RPBE run on phosphorus on the scandium sublattice at the (113)[1-10] symmetric tilt CSL boundary (Σ = 11) in the L1_2 phase of Al3Sc, 1 solute atom per 1.11 nm² (remark: not checked against measurements; the solute relaxes over 1 Å off that site) finished: E_seg,min (from a substitutional site in bulk Al3Sc, negative if bound) = -1.28 eV
PBEsol run on Cu substituting for Al at the coincidence interface of Al3Sc(111) with N-terminated TiN(111), solute coverage 1 atom per 0.87 nm², 1:4 coincidence cell, 0° rotation, TiN strained -3.4% and -3.4% (remark: not checked against measurements; an idealized interface, with no sites tried inside the TiN) finished: E_seg,min (from a substitutional site in bulk Al3Sc, negative if bound) = 0.08 eV
r²SCAN run on S-for-Al substitution at the CSL interface of Al3Sc(111) and WC-type TaN(0001) (N-terminated), on the most open Al position, 1 solute per 0.87 nm², 1:4 surface-cell ratio, 0° in-plane rotation, TaN under -1.6% and -1.6% strain (remark: not checked against measurements; an idealized interface, with no sites tried inside the TaN) finished: E_seg relative to a substitutional site in bulk Al3Sc (negative if bound) = -0.44 eV
r²SCAN run on Si on the Sc site at the coincidence interface between Al3Sc(111) and O-terminated α-quartz SiO2(0001), solute coverage 1 atom per 0.87 nm², 3:4 coincidence cell, 30° rotation, SiO2 strained 1.7% and 1.7% (remark: not checked against measurements; an idealized interface, with no sites tried inside the SiO2; the partner has distorted; a lower structure may exist; the solute relaxes over 1 Å off that site) finished: E_seg,min (from a substitutional site in bulk Al3Sc, negative if bound) = -2.01 eV